DFT results

When the etch step (*Si)SiI3 → *SiI + SiI2(g) (SiI2 leaving) on Si(111) surface with each topmost Si atom bonded to one H atom (periodic slab with a lateral area of 1.15 nm²) is calculated with transition-state theory on HSE06-D3(BJ)//r²SCAN+rVV10 (remark: r2SCAN+rVV10 missed its lab check on barriers), the common logarithm of the barrier-crossing rate coefficient in s⁻¹ at 25 °C is -12.5, the common logarithm of the barrier-crossing rate coefficient in s⁻¹ at 250 °C is -1.6 and the common logarithm of the barrier-crossing rate coefficient in s⁻¹ at 600 °C is 4.3.